In₂Al₂NSb₃ [P3m1] was studied in HSE06, where its formation enthalpy equals 0.07 eV atom⁻¹.